{"formula": "amorphous oxide with a metal composition of In:Ga:Zn = 4:1:1", "case": "O atom (bonded to 4 In; 3.92 Å from the defect) at an O vacancy with one H 3.7 Å away (charge -1; as H on metal; the missing O was bonded to 4 In; the metals nearest to the vacant site are Ga at 1.7 Å, In at 1.7 Å, In at 1.8 Å, In at 3.2 Å and Zn at 3.6 Å)", "xc": "r²SCAN", "remark": "not checked against measurements; a learned potential made the glass; it may ionize in a larger cell; metals trap two of the electrons, and in HSE06 such forms are almost never as stable as charge +1; without the cell's charged background, about 0.2 eV higher per unit of positive charge; with the core hole its sign may differ", "initial-state O 1s binding-energy shift (relative to its element's mean in the defect-free film) [eV]": 0.25, "initial-state O 1s binding-energy shift (relative to the same atom without the defect) [eV]": 0.17}
{"formula": "rutile germanium dioxide", "case": "Tc replacing Ge (Tc_Ge), charge +2, spin 1/2, about D2h symmetry, nucleus: Ge with 6 O at 1.84 to 1.92 Å, 2.96 Å from the atom with the most spin, mean of 2 alike", "xc": "PBEsol on HSE06 geometries", "quadrupole coupling eQVzz/h of ⁷³Ge [MHz]": 11.1, "net spin on the atom (in its Voronoi cell) [electrons]": 0.021}
{"formula": "the reaction SiH3CH3* → CH3* + SiH3* on Si-terminated tetragonal MoSi2(112) precovered with 16.9 F per nm²", "case": "1.24 nm² cell", "xc": "rev-vdW-DF2", "remark": "the layer has a lower arrangement that the search missed; the surface itself rearranges; the layer rearranges into a higher form than its reference, and a lower one may exist; may include a further rebuilding of the surface", "C-Si distance in the transition state (breaking bond) [Å]": 2.40, "magnitude of the transition state's imaginary frequency (rigid slab) [cm-1]": 240, "net Bader charge on the adsorbate in the transition state [e]": 0.05, "zero-point correction to the forward barrier [eV]": 0.00}
{"formula": "4H-SiC", "sg": "P63mc", "case": "As on Si's site next to vanadium (V, which isn't a vacancy) on Si's site, 4H polytype, charge +1, spin 1/2, on the hexagonal site of Si and the quasi-cubic site of Si, about Cs symmetry, nucleus: V with 4 C at 1.94 to 2.02 Å, part of the defect and with the most spin", "xc": "HSE06", "remark": "not checked against measurements", "quadrupole coupling eQVzz/h of ⁵¹V [MHz]": 7.23, "field-gradient asymmetry η": 0.11}
{"formula": "fivefold site on the (100) surface of ScF3", "case": "reaction Sc(CF3COO)2* + F* + CF3COOH(g) → Sc(CF3COO)3* + HF(g) at a top Sc atom (originally bonded to 5 F), surface unit cell of 1.62 nm²", "xc": "r²SCAN+rVV10", "remark": "not checked against measurements; a state may be metastable; includes a rearrangement of the surface", "reaction energy of the ligand's uptake [eV]": -0.15}
{"formula": "rock-salt magnesium oxide", "case": "Re replacing Mg (Re_Mg), total magnetic moment 2 μB for q = +3 and 3 μB for q = +2", "xc": "HISS", "remark": "such values missed their lab check", "relaxation energy (charge +3, from the geometry of charge +2) [eV]": 1.27, "Huang Rhys factor (charge +3, from the geometry of charge +2)": 15, "effective phonon energy (charge +3, along the +3/+2 configuration coordinate) [meV]": 82, "relaxation energy (charge +2, from the geometry of charge +3) [eV]": 1.30, "Huang Rhys factor (charge +2, from the geometry of charge +3)": 16, "effective phonon energy (charge +2, along the +3/+2 configuration coordinate) [meV]": 79}
{"formula": "Pb substituting for Au at the Σ7 (321)[-111] symmetric tilt grain boundary in fcc Au", "case": "one Pb atom per 0.32 nm² of boundary, pulled along its normal at 0 K with the lateral lattice held, 44-site bicrystal 5.1 Å across at its narrowest with boundaries 12 Å apart, strain counted from the clean bicrystal's length, tension positive", "xc": "GGA-PBEsol", "remark": "a rearranged structure's, as it has already given way in part", "normal stress (at 27% strain) [GPa]": 9.7, "normal stress (at 30% strain) [GPa]": 7.5}
{"formula": "bulk solid LaCl3", "sg": "P63/m", "case": "etch reaction LaCl3(s) + HNMe2(g) → LaCl2(NMe2)(g) + HCl(g)", "xc": "rev-vdW-DF2//r²SCAN+rVV10", "remark": "only r2SCAN+rVV10 has a lab check's verdict", "overall reaction energy per atom removed [eV]": 4.35}
{"formula": "tantalum disilicide (TaSi2)", "sg": "P6222, #180", "case": "C40 structure, uniaxial tension along [10-10], all other stress components relaxed", "xc": "r²SCAN", "transverse strain (perpendicular to the load and to [-12-10], at 1% tensile strain) [%]": -0.2, "transverse strain (perpendicular to the load and to [-12-10], at 2.5% tensile strain) [%]": -0.4, "transverse strain (perpendicular to the load and to [-12-10], at 5% tensile strain) [%]": -0.8, "transverse strain (perpendicular to the load and to [-12-10], at 7.5% tensile strain) [%]": -1.1, "transverse strain (perpendicular to the load and to [-12-10], at 10% tensile strain) [%]": -1.4, "transverse strain (perpendicular to the load and to [-12-10], at 12.5% tensile strain) [%]": -1.7}
{"formula": "zinc blende AlN co-doped with 8.33% B and 8.33% La on the cation sites", "case": "zero external stress, random alloy modelled by one Al40B4La4N48 SQS", "xc": "GGA-PBEsol", "remark": "not checked against measurements", "energy relative to the wurtzite phase [meV per formula unit]": 48.9}
{"formula": "InAl3As4", "sg": "P-43m, #215", "case": "Ru replacing Al (Ru_Al), ordered alloy", "xc": "HSE06", "remark": "less sure for a partly filled d or f shell; a charge may not be stable", "transition level above valence band (-1/-2) [eV]": 1.86, "transition level below conduction band (-1/-2) [eV]": 0.29}
{"formula": "4H-SiC(0001)/Al2O3 interface structure", "case": "Al atom (bonded to 2 O at 1.77 to 1.79 Å, 1 C at 1.97 Å and 1 Al at 2.59 Å; 2.0 Å from the defect's centre; 1.1 Å into the amorphous Al2O3 from the interface at the C face (000-1) of 4H-SiC) at an O vacancy (charge -1; spin moment 1 μB; 1.8 Å into the amorphous Al2O3 from the interface at the C face (000-1) of 4H-SiC) in a stack", "xc": "r²SCAN ΔSCF on HSE06 geometries", "remark": "atoms' shifts narrowly missed their lab check; one small model of the interface; the mean of any spin-split line; the frozen core made Al's shifts 12% off in test molecules", "core-level Al 2p binding-energy shift (relative to the same atom without the defect) [eV]": -1.53}
{"formula": "diamond-cubic germanium", "sg": "Fd-3m, #227", "case": "Ga–Bi defect pair (Ga_Ge–Bi_Ge), at the measured lattice, charge 0, atom: Bi with 1 Ga at 2.68 Å and 3 Ge at 2.68 Å, part of the defect", "xc": "r²SCAN ΔSCF", "remark": "such values missed their lab check, which had only other elements; one k-point can split like atoms by about 0.3 eV; the frozen core may make Bi's shifts too large", "core-level Bi 4f binding-energy shift (relative to Bi on Ge's site at charge +1) [eV]": -0.44, "initial-state part of the Bi 4f shift (relative to Bi on Ge's site at charge +1) [eV]": -0.45, "final-state (screening) part of the Bi 4f shift (relative to Bi on Ge's site at charge +1) [eV]": 0.01}
{"formula": "titanium (Ti)", "sg": "P63/mmc, #194", "case": "suspended (0001)-oriented film, 0.23 nm in thickness,, 1 monolayer, 300 K, transport along [11-20]", "xc": "PBEsol on rescaled r²SCAN geometries", "remark": "not checked against measurements", "ballistic conductance per width [G₀/nm]": 5.59, "ballistic conductance per cross-sectional area [×10¹⁵ S/m²]": 1.89, "ratio to the bulk's ballistic conductance per area": 2.89, "ratio to the bulk's conductivity (at the same constant relaxation time)": 4.07, "share of the ballistic conductance in the majority spin channel [%]": 75}
{"formula": "polar orthorhombic (Pca21) Hf0.25Zr0.75O2 with Ca on 6.25% of the cation sites and compensating vacancies on 3.12% of the O sites", "case": "stress-free, one quasi-random Zr23Hf7Ca2O62 cell, uniform polarization reversal with the polar and spacer layers swapping roles", "xc": "r²SCAN", "remark": "not checked against measurements", "switching barrier [meV per formula unit]": 46.5, "energy of the reversed state relative to the start, with the dopants left in place [meV per formula unit]": 39.6, "spontaneous polarization (half the charge switched along c) [μC/cm²]": 42.0}
{"formula": "monoclinic HfO2", "sg": "P21/c", "case": "Ca on Hf's site next to Nb on Hf's site, charge 0, spin 1/2, about C1 symmetry, nucleus: O with 3 Hf at 2.04 to 2.19 Å, 2.79 Å from the atom with the most spin", "xc": "PBEsol on HSE06 geometries", "remark": "this charge is never the stable one", "isotropic ¹⁷O hyperfine coupling a [MHz]": -5.26, "axial ¹⁷O hyperfine coupling b (A∥ = a + 2b) [MHz]": -10.3, "net spin on the atom (in its Voronoi cell) [electrons]": 0.065}
{"formula": "corundum (alumina)", "case": "Cr replacing Al (Cr_Al), charge +1, spin 1, about C1 symmetry, nucleus: Al with 6 O at 1.85 to 1.96 Å, 3.26 Å from the atom with the most spin, mean of 2 alike", "xc": "HSE06", "remark": "the isotropic part lacks core polarization", "principal ²⁷Al hyperfine value (smallest in size) [MHz]": 3.27, "principal ²⁷Al hyperfine value (middle in size) [MHz]": 3.36, "principal ²⁷Al hyperfine value (largest in size) [MHz]": 5.74}
{"formula": "a-InZnO (In:Zn = 1:2)", "case": "O atom (bonded to 1 In and 3 Zn; 2.40 Å from the defect) at an O vacancy (charge 0; the missing O was bonded to 2 In and 2 Zn; nearest metals Zn at 1.5 Å, Zn at 1.6 Å, In at 2.3 Å, In at 2.6 Å and Zn at 2.9 Å)", "xc": "HSE06 on r²SCAN geometries", "remark": "such values missed their lab check; a learned potential made the glass", "quadrupole coupling C_Q of ¹⁷O [MHz]": 1.84}
{"formula": "sixth transition state in the aqueous cleavage of the Si-N bond of Si(NH2)F2-N(SiH3)2 (a cluster model of silicon nitride) by H2PO4⁻", "case": "3 further explicit waters, etchant at 1 mol/L, associative path; at this point: Si-N breaks", "xc": "B3LYP-D4/C-PCM", "Si-N distance (bond to the leaving group) [Å]": 2.673, "magnitude of the imaginary frequency [cm-1]": 58}
{"formula": "AlCl3F* dissociation to AlCl3* + F* on the (110) face of Al-terminated D0₂₃ (ZrAl3-type) ZrAl3", "xc": "harmonic transition-state theory on r²SCAN+rVV10//rev-vdW-DF2", "remark": "the same calculation in rev-vdW-DF2 missed its lab check on barriers", "log10 of the forward rate constant in s⁻¹ (200 °C)": 10.8, "log10 of the forward rate constant in s⁻¹ (300 °C)": 11.2, "log10 of the forward rate constant in s⁻¹ (400 °C)": 11.4, "log10 of the backward rate constant in s⁻¹ (300 °C, per site at unit coverages)": 9.0}
{"formula": "GeO2/Ge(001)", "case": "model's 3 Ge atoms bonded to three O and one Ge in the Ge in a stack", "xc": "PBEsol on HSE06 geometries", "remark": "atoms' shifts narrowly missed their lab check; one small model of the interface", "mean initial-state Ge 2p binding-energy shift (relative to the mean line inside the Ge) [eV]": 0.10, "lowest initial-state Ge 2p binding-energy shift (relative to the mean line inside the Ge) [eV]": -0.03, "highest initial-state Ge 2p binding-energy shift (relative to the mean line inside the Ge) [eV]": 0.23}
{"formula": "H loss from SiHCl3* to give SiCl3* and H* on the Si-terminated (110) facet of Mo3Si already carrying 11.8 N adatoms per nm²", "case": "1.35 nm² surface supercell", "xc": "harmonic transition-state theory on RPBE//rev-vdW-DF2", "remark": "the surface itself rearranges; the layer rearranges into a lower form than its reference; the layer has a lower arrangement that the search missed; counts from the reactant's rearranged layer; may include a further rebuilding of the surface; the reactant is unbound in this method, so this means little", "log10 of the forward rate constant in s⁻¹ (200 °C)": 6.7, "log10 of the forward rate constant in s⁻¹ (300 °C)": 7.6, "log10 of the forward rate constant in s⁻¹ (400 °C)": 8.3}
{"formula": "amorphous oxide with a metal composition of In:Ga:Zn = 1:3:2", "case": "Zn atom (bonded to 4 O; 3.97 Å from the defect) at interstitial H (charge -1; as H on metal; nearest metals In at 1.8 Å, In at 2.3 Å, Ga at 2.4 Å, Ga at 2.7 Å and Ga at 3.1 Å)", "xc": "r²SCAN", "remark": "not checked against measurements; a learned potential made the glass; usually not the lowest form at this charge; includes a lasting rearrangement of the glass; without the cell's charged background, about 0.2 eV higher per unit of positive charge; with the core hole its sign may differ", "initial-state Zn 1s binding-energy shift (relative to its element's mean in the defect-free film) [eV]": -0.01, "initial-state Zn 1s binding-energy shift (relative to the same atom without the defect) [eV]": 0.24}
{"formula": "amorphous Ga-Zn oxide (Ga:Zn = 1:1)", "case": "Zn atom (bonded to 4 O; 3.89 Å from the defect) at an O vacancy (charge +2; the missing O was bonded to 2 Ga and 2 Zn; nearest metals Ga at 2.2 Å, Zn at 2.4 Å, Zn at 2.5 Å, Ga at 2.6 Å and Ga at 3.2 Å)", "xc": "r²SCAN", "remark": "not checked against measurements; a learned potential made the glass; without the cell's charged background, about 0.2 eV higher per unit of positive charge; with the core hole its sign may differ", "initial-state Zn 1s binding-energy shift (relative to its element's mean in the defect-free film) [eV]": 0.42, "initial-state Zn 1s binding-energy shift (relative to the same atom without the defect) [eV]": -0.03}